Computed values

Compound & Space group & Theory & Largest local moment [Bohr magnetons] & Volume magnetization μ0M [T] & Energy change from FM to the most stable non-FM ordering [meV per magnetic atom] \\
\hline
CaNiPd3O8 & R-3m & r²SCAN & 1.67 & 0.00 & -3 \\